DFT results

Crystal; Case; Functional; Remark; E_ads of the molecule (negative = bound) [eV]
amorphous HfO2 surface bearing 6.7 OH groups per nm²; ethanol adsorbed, in-plane cell area 1.19 nm²; ωB97M-V//r2SCAN+rVV10; "not checked against measurements; one patch of a glass that a learned potential made"; -1.21
bare Ru(0001); "H2 adsorbed on a full inhibitor layer of ethanol (bound by EtOH → C2H5O* + ½ H2; 5.7 per nm²), 1.57 nm² cell"; r2SCAN+rVV10; "this method missed its lab check on layers' densities and losses; includes a rearrangement of the surface; the adsorbed molecule has a nearly broken bond"; -0.25
Mo(110) (clean surface); "MoOCl4 adsorbed on a full inhibitor layer of aniline (bound by aniline → C6H6N* + ½ H2; 2.6 per nm²), in-plane cell area 1.54 nm²"; r2SCAN+rVV10; "not checked against measurements; the adsorbed precursor is ionized, so this holds only at about one per cell"; -2.67
amorphous SiO2 with 4.1 OH per nm²; "MoO2Cl2 adsorbed on a full inhibitor layer of butyltrihydroxysilane (bound by Si(nBu)(OH)3 + H* → SiC4H11O2* + H2O; 2.8 per nm²), 1.45 nm² cell"; r2SCAN+rVV10; "not checked against measurements; one patch of a glass that a learned potential made; the slab has a lower form"; -1.06